Q: What does TPSS give for Cd3PSb (space group P3m1) (at p = 2 GPa)?
A: The calculated band gap is 0.00 eV.

Q: What does r²SCAN+D3(BJ) give for CuSb2GaS5 (space group P3m1) (remark: doubtful: it includes the strain energy of another functional's geometry)?
A: The E_f is -0.37 eV per atom.

Q: What does DFT-r2SCAN give for CoCu (space group Cmmm)?
A: The magnetic moment is 0.88 Bohr magnetons per atom.

Q: What does DFT-PBE give for CaNi12B6 (space group R-3m)?
A: The E_f is -0.35 eV per atom.

Q: What does PBE+D3(BJ) give for a free-standing 2D crystal of Bi2InSb3S9 (remark: doubtful)?
A: The ionization potential (IP) is 5.72 eV.

Task: estimate the DFT-PBEsol result for ordered AlP0.5Sb0.5 (space group R3m) ((10-10) biaxial strain, ε_∥ = -1.5%, ε_⊥ = 0) (remark: without LO-TO splitting).
Answer: highest optical phonon frequency at Γ 431 cm^-1

Q: What does DFT (LDA) give for RbZrFeAs2 (space group I-4m2) (alternating spin-up and spin-down (101) planes) (remark: doubtful: it includes the strain energy of another functional's geometry)?
A: The total energy with respect to the ferromagnetically initialised solution is 7.97 meV per Fe atom.

Q: What does DFT-r2SCAN give for ordered Ga0.75Al0.25As0.75Sb0.25 (space group Pmm2)?
A: The E_f is -0.42 eV per atom.